According to r2SCAN+rVV10, amorphous Ta0.5Ti0.3Pb0.2O2.05 (remark: a learned potential made the glass) has an electronic dielectric constant of 4.78 and a static dielectric constant of 28.5.

At the r2SCAN+rVV10 level, amorphous Si63Ca14Zn12Zr11 oxide (remark: a learned potential made the glass) shows an electronic dielectric constant of 2.64 and a static dielectric constant of 7.15.

At the r2SCAN+rVV10 level, amorphous La0.79Zr0.21O1.605 (remark: a learned potential made the glass) shows an electronic dielectric constant of 4.29 and a static dielectric constant of 25.5.

According to r2SCAN+rVV10, amorphous Nb$_{0.57}$Ti$_{0.37}$Ta$_{0.06}$O$_{x}$ (remark: a learned potential made the glass) has an electronic dielectric constant of 5.07 and a static dielectric constant of 32.4.

At the r2SCAN+rVV10 level, amorphous Sb34Te66 (remark: a learned potential made the glass) shows an electronic dielectric constant of 22.5 and a static dielectric constant of 66.0.

At the r2SCAN+rVV10 level, amorphous S32Si29Te39 (remark: a learned potential made the glass) shows an electronic dielectric constant of 6.16 and a static dielectric constant of 8.06.

At the r2SCAN+rVV10 level, amorphous Si0.66Zn0.34O1.66 (remark: a learned potential made the glass) shows an electronic dielectric constant of 2.47 and a static dielectric constant of 6.24.

According to r2SCAN+rVV10, amorphous Hf0.73Y0.27O1.865 (remark: a learned potential made the glass) has an electronic dielectric constant of 4.20 and a static dielectric constant of 18.3.

According to r2SCAN+rVV10, amorphous Ge40S23Te37 (remark: a learned potential made the glass) has an electronic dielectric constant of 12.8 and a static dielectric constant of 23.2.

According to r2SCAN+rVV10, amorphous As42Sb6Se52 (remark: a learned potential made the glass) has an electronic dielectric constant of 9.15 and a static dielectric constant of 13.3.

According to r2SCAN+rVV10, amorphous B0.59Si0.41O1.705 (remark: a learned potential made the glass) has an electronic dielectric constant of 2.13 and a static dielectric constant of 3.54.

According to r2SCAN+rVV10, amorphous La0.61Al0.39O1.5 (remark: a learned potential made the glass) has an electronic dielectric constant of 3.74 and a static dielectric constant of 19.8.